MgHfO3 in R3c by Boltzmann equation in r²SCAN -> off-diagonal share of the lattice thermal conductivity at 300 K from r2SCAN Boltzmann transport 2.29 %, max-to-min anisotropy ratio of the phonon thermal conductivity at 300 K from r²SCAN BTE calculations 1.19, κ_lat along the lowest-conductivity axis (T = 300 K, BTE, r²SCAN) 11.36 W/m·K, mean relative phonon linewidth at 300 K (r2SCAN) 1.3 %, directionally averaged lattice thermal conductivity κL at 300 K from the r2SCAN phonon BTE 12.08 W/m·K